r2SCAN+rVV10 gives polar o-HfO2 (Pca21) with 12.5% Y on the cation sublattice, 3.12% compensating vacancies on the O sublattice and sequential dopant filling of neighboring cation planes normal to the a axis (stress-free, Hf28Y4O62 cell) a Bader charge of Y (average) of 2.24 e, a Bader charge of Hf (average) of 2.72 e and a Bader charge of O (average) of -1.38 e.